DFT results

[r²SCAN+rVV10] aurivilliusite (Hg2OI): computed E_gap = 1.1 eV
[DFT-r2SCAN] RbGdCl4 [P-1]: computed E_gap = 3.9 eV